Simulation summary

Within r²SCAN+rVV10, rhombohedral GaHgSbTe in R3m is found to have a net magnetic moment μ of 0.00 Bohr magnetons per atom.
Within r²SCAN, orthorhombic RuNiEr in Imma (remark: 4f moments left out) is found to have a net magnetic moment μ of 0.00 Bohr magnetons per atom.
Within r²SCAN, monoclinic Cd4GeS6 (cadmium thiogermanate) in Cc is found to have a net magnetic moment μ of 0.00 Bohr magnetons per atom.
cubic Ag4SO4Se in P2_13 was studied in r²SCAN, where its net magnetic moment μ equals 0.00 Bohr magnetons per atom.
Within r²SCAN, hexagonal ZnLi2Si in P6_3/mmc is found to have a net magnetic moment μ of 0.00 Bohr magnetons per atom.
Within r²SCAN+rVV10, orthorhombic Sn3Mg2Li3 in Immm is found to have a net magnetic moment μ of 0.00 Bohr magnetons per atom.
Within r²SCAN, monoclinic Ga3CuTb3 in C2/m (remark: 4f moments left out) is found to have a net magnetic moment μ of 0.00 Bohr magnetons per atom.
trigonal Ge5Te6 in P-3m1 was studied in r²SCAN+rVV10, where its net magnetic moment μ equals 0.00 Bohr magnetons per atom.
Within HSE06+D3, AuSeO3 in P-1 is found to have a net magnetic moment μ of 0.00 Bohr magnetons per atom.
Within revTPSS, hexagonal CuMg4La in P-62m is found to have a net magnetic moment μ of 0.00 Bohr magnetons per atom.
Within r²SCAN+rVV10, cubic Be3ZnSe4 in P-43m is found to have a net magnetic moment μ of 0.00 Bohr magnetons per atom.
Within HSE06, triclinic Bi2Cs2O5 in P1 is found to have a net magnetic moment μ of 0.00 Bohr magnetons per atom.
Within r²SCAN, cubic Pd10Mg5Si16 in F-43m is found to have a net magnetic moment μ of 0.00 Bohr magnetons per atom.
Within r²SCAN, PtSi in P213 is found to have a net magnetic moment μ of 0.00 Bohr magnetons per atom.
Within r²SCAN0, tetragonal Li2TiF6 (lithium hexafluorotitanate) in P4_2/mnm is found to have a net magnetic moment μ of 0.00 Bohr magnetons per atom.
monoclinic MoGdO4Cl in C2/m was studied in r²SCAN+U (remark: the magnetic order is undecided), where its net magnetic moment μ equals 0.00 Bohr magnetons per atom.
CaPb3Se4 in Cmmm was studied in r²SCAN+rVV10, where its net magnetic moment μ equals 0.00 Bohr magnetons per atom.
Within r²SCAN+rVV10, AgHgCdAlS4 in I-4 is found to have a net magnetic moment μ of 0.00 Bohr magnetons per atom.
Within r²SCAN+rVV10, Hf2Zn in I4/mmm is found to have a net magnetic moment μ of 0.00 Bohr magnetons per atom.
rhombohedral Hf4N3 in R3m was studied in r²SCAN, where its net magnetic moment μ equals 0.10 Bohr magnetons per atom.
Within r²SCAN, tetragonal PuSbTe in P4/nmm is found to have a net magnetic moment μ of 0.00 Bohr magnetons per atom.
monoclinic PtLuF7 in P2_1/c was studied in r²SCAN, where its net magnetic moment μ equals 0.00 Bohr magnetons per atom.
orthorhombic RhLaCa2 in Pnma was studied in r²SCAN, where its net magnetic moment μ equals 0.00 Bohr magnetons per atom.
Within r²SCAN, tetragonal Zr2P3S in P4mm is found to have a net magnetic moment μ of 0.00 Bohr magnetons per atom.
Within r²SCAN, HfSiO4 in Cmmm is found to have a net magnetic moment μ of 0.00 Bohr magnetons per atom.
triclinic TeSe3O in P1 was studied in r²SCAN+rVV10, where its net magnetic moment μ equals 0.00 Bohr magnetons per atom.
orthorhombic RbPO3 (rubidium polyphosphate) in Pnma was studied in HSE06+D3, where its net magnetic moment μ equals 0.00 Bohr magnetons per atom.
orthorhombic GaHf4N2 in Cmcm was studied in r²SCAN, where its net magnetic moment μ equals 0.00 Bohr magnetons per atom.
rhombohedral CdRa3O4 in R-3c was studied in r²SCAN, where its net magnetic moment μ equals 0.00 Bohr magnetons per atom.
orthorhombic SnPd2Sr2 in Fdd2 was studied in r²SCAN, where its net magnetic moment μ equals 0.00 Bohr magnetons per atom.
Within r²SCAN, rhombohedral Rh3Te8 in R-3 is found to have a net magnetic moment μ of 0.00 Bohr magnetons per atom.
tetragonal Ba2OTe in P4/nmm was studied in HSE06+D3, where its net magnetic moment μ equals 0.00 Bohr magnetons per atom.